Computed values

[PET-MAD-S 1.6 (machine-learned potential)] Y4C2Te in R-3m, no. 166, (11-20) surface plane, 5.5 Å film: surface energy per unit area = 1.25 J/m²
[DFT-r2SCAN] Ti2PdN in R-3m, no. 166, (11-20) surface plane, 4.4 Å film: surface energy per unit area = 2.18 J/m²
[DFT-HSE06] LaIr4Ge6 in I-42m, no. 121, (001) surface plane, 4.5 Å film (remark: doubtful: it includes the strain energy of another functional's geometry): surface energy per unit area = 1.38 J/m²
[DFT-r2SCAN] InAl4As3Sb2 in C2, (100) surface, 9.4 Å film: surface energy per unit area = 1.20 J/m²
[MACE-MPA-0 (machine-learned potential)] BaSrIn in F-43m, no. 216, (110) surface plane, 5.8 Å film: surface energy per unit area = 0.30 J/m²
[PET-OMAD-S (machine-learned potential)] In4GaP3As2 in Imm2, no. 44, (100) surface plane, 4.1 Å film: surface energy per unit area = 0.54 J/m²
[DFT-r2SCAN] WPt5 in Cmmm, (100) surface, 5.8 Å film: surface energy per unit area = 2.36 J/m²
[PET-OMat-S (machine-learned potential)] ZrCuAl in P-62m, no. 189, (10-10) surface plane, 22.7 Å film: surface energy per unit area = 1.87 J/m²
[DFT-r2SCAN] LaCuIn3 in I4mm, (100) surface, 4.5 Å film: surface energy per unit area = 0.89 J/m²
[BLYP+SOC] Fe2CoPd3 in P4/mmm, no. 123, (110) surface plane, 3.7 Å film (remark: doubtful: it includes the strain energy of another functional's geometry): surface energy per unit area = 1.16 J/m²
[MACE-MPA-0 (machine-learned potential)] Sc2CrC2 in C2/m, no. 12, (001) surface plane, 5.5 Å film: surface energy per unit area = 1.73 J/m²
[DFT-PBEsol] Zr2RuZn in P4/mmm, (110) surface, 6.9 Å film: surface energy per unit area = 1.86 J/m²
[MEAM (force field)] Ag4Cu in P4/nmm, (100) surface, 8.6 Å film: surface energy per unit area = 0.97 J/m²
[PET-OMat-S (machine-learned potential)] TiIr2RhAl4 in R-3m, no. 166, (11-20) surface plane, 8.5 Å film (remark: not the ground state): surface energy per unit area = 1.38 J/m²
[r2SCAN+rVV10] Sc4FeGa3 in P4/mmm, no. 123, (110) surface plane, 9.1 Å film (remark: doubtful: it includes the strain energy of another functional's geometry): surface energy per unit area = 1.48 J/m²
[DFT-HSE06] YNiP2 in I-4m2, (100) surface, 7.5 Å film (remark: doubtful: it includes the strain energy of another functional's geometry): surface energy per unit area = 1.71 J/m²